DFT results

formula, system, functional, remark, "log10 of the site-normalised net rate (s⁻¹) at 150 °C, parallel reactions not considered", "log10 of the site-normalised net rate (s⁻¹) at 250 °C, parallel reactions not considered", "log10 of the site-normalised net rate (s⁻¹) at 350 °C, parallel reactions not considered", "log10 of the site-normalised net rate (s⁻¹) at 450 °C, parallel reactions not considered"
"dried a-SiO2 with strained, exposed Si sites and 1.4 free OH/nm²", "reaction AsH3 → AsH2* + H* (with the H going to the surface's O, opening one of the surface's Si-O bonds), A = 1.45 nm², P = 10 Pa", transition-state theory on ωB97M-V//r2SCAN+rVV10, r2SCAN+rVV10 missed its lab check on sticking probabilities; one patch of a glass that a learned potential made; the slab has a lower form, -9.6, -7.5, -6.0, -5.0